Computed values

| Formula | Space group | Theory | Result |
|---|---|---|---|
| cubic Pu3NaCs4Br12 | Im-3m | r2SCAN+rVV10 | net magnetic moment μ 0.85 Bohr magnetons per atom |
| rhombohedral Sr3Sb2Te2S4 | R-3m | r2SCAN+rVV10 | formation energy -1.42 eV atom⁻¹ |